Simulation summary

| formula | space group | method | cell volume per atom [Å^3/atom] |
|---|---|---|---|
| KTl₃Zn₂B₄O₁₀ | #1 | r2SCAN meta-GGA | 16.2 |
| WMoSeS₃ | #62 | r2SCAN meta-GGA | 19.8 |
| K4Na2(O2)3 | Pbca | HSE06+D3 | 16.0 |
| Mn₃V₃O₈ | #1 | r2SCAN meta-GGA | 10.9 |